Within DFT-r2SCAN, NiPd5Ag2 (P2/m) (remark: without LO-TO splitting) is found to have a highest phonon wavenumber at q = 0 (without LO–TO splitting) of 230 cm^-1.
TiTeSe2S2 (P-1, no. 2) (+1.2% (100) biaxial strain) was studied in HSE06+D3(BJ), where its computed band-gap energy equals 0.4 eV.
Within DFT-r2SCAN, trigonal BaSi2 (P-3m1) (-1.5% biaxial strain in the (11-20) plane) is found to have a N(E) within ~0.2 eV of EF of 0.305 states/eV per atom, an orientationally averaged unscreened plasma frequency of 3.652 eV, an energy difference ΔE with respect to the unstrained lattice of 4.249 meV atom⁻¹ and a direction-averaged in-plane stress σip (positive for tension) of -1.754 GPa.
Within DFT-r2SCAN, KTaO2 (P63/mmc) is found to have a lowest optical-branch frequency at the BZ center (negative for an imaginary mode) of 54.27 cm^-1, an average high-frequency dielectric constant of 7.257 and a long-wavelength index of refraction (isotropic average) of 2.694.